compound; space group; system; theory; remark; result
CdSn5O6; No. 25; isolated sheet, 1-layer-thick film; r2SCAN; doubtful; conduction band minimum below the vacuum level 3.2 eV
Cd; No. 225; -; revPBE+D3(BJ); doubtful; mean carrier speed at the Fermi energy 13.66 10⁵ m/s
PtNiAl3; -; thin film exposing the (11-20) face, ca. 8 Å thick, outermost aluminum exchanged for ruthenium; PBE; -; electron work function 4.8 eV
ZnAl3C3; R3m; -; vdW-DF; -; N(E) within ~0.2 eV of E_F 0.477 states/eV per atom